* GeSi7 (space group I-42m), Sb substituting for Si (site 2 of 3), 1 in 28: PET-OMat-S (machine-learned potential) substitution energy 0.93 eV
* SrPd₂P₄, (100)-oriented film, roughly 10 angstroms thick, using the ordered phase's crystallographic axes: r2SCAN work function 4.50 eV
* LaRhGe (space group I4₁md, tetragonal): PBEsol (remark: without LO-TO splitting) top zone-centre optical mode 263 cm-1
* Cd₂Al₇GeAs₈S₂ (space group Cm, monoclinic), long dopant–dopant distance: r2SCAN (remark: doubtful) total magnetic moment per cell 0.222 Bohr magnetons, maximum site-projected spin moment 0.085 Bohr magnetons
* kyanite (Al₂SiO₅), In substitutional on Si (site 1 of 2), 1/4 substitution: PBEsol+SOC total magnetic moment per cell 1 Bohr magnetons, maximum site-projected spin moment 0.367 Bohr magnetons, largest absolute orbital contribution to an atom's magnetic moment 0.001 Bohr magnetons
* Y₃MnAl₃Si₂(10-10) surface (space group P-62m, hexagonal), 17.7 Å thin film: HSE06 (remark: not the ground state; doubtful: it includes the strain energy of another functional's geometry) surface formation energy 1.36 J/m²
* InGa₆AlN₈ (space group F-43m, cubic), neutral Ga vacancy, relative to the pure elements, supercell of 32 atoms: r2SCAN (remark: doubtful) E_form 7.14 eV
* ScAgTe2O8 (space group Cmmm), (010) surface, 10.7 Å film: HSE06 (remark: doubtful: it includes the strain energy of another functional's geometry) surface formation energy 0.16 J/m²
* AgCu₉(100) surface (space group C2/m, monoclinic), 12.1 Å thin film: PBEsol work function 4.41 eV
* B6PAs3Sb2 (space group P3m1), neutral O interstitial, 48-atom cell, from the pure elements: r2SCAN+D4 (remark: doubtful: it includes the strain energy of another functional's geometry) E_form -2.06 eV
* CaCu₂O₃(100) surface (space group Pmmn, orthorhombic), 6.1 Å thin film: PBEsol+DMFT largest long-lived d-shell local moment in the paramagnetic state 0.856 Bohr magnetons, maximum instantaneous local moment of a d shell 0.949 Bohr magnetons
* Sc2Ru3Al (space group Cmmm), (100) surface, 10.8 Å film: PBEsol surface formation energy 2.22 J/m²